Calculated properties

| Crystal | Space group | Theory | Surface energy [J/m2] |
|---|---|---|---|
| inverse spinel MgGa₂O₄(001) slab | P4₁22 | r²SCAN | 1.38 |